Formula  Symmetry  Case  Method  Remark  Result
Ru  P6_3/mmc  in compression along [10-10], other stresses relaxed  DFT (r2SCAN)  past the first instability in r2SCAN  volumetric strain (expansion positive) under 11% compressive strain -4.1 %; volumetric strain (expansion positive) under 12% compressive strain -3.8 %; volumetric strain (expansion positive) under 12.2% compressive strain -3.7 %; volumetric strain (expansion positive) under 12.5% compressive strain -3.4 %; volumetric strain (expansion positive) under 12.8% compressive strain -3.3 %
SiO2(101) (α-cristobalite, single SiOH: 4.9 nm⁻²)  -  Cl atom (in Cl4Mo; bonded to Mo; one of 2 alike) of the adsorbed product of the step O-H* + MoCl5 → O-MoCl4* + HCl, coverage 0.61 per nm²  HSE06 ΔSCF on r²SCAN+rVV10 geometries  not checked against measurements; the product may have lower forms  EB(Cl 2p3/2) − EB(Cl 2p3/2, Cl bonded to H in HCl gas) -1.89 eV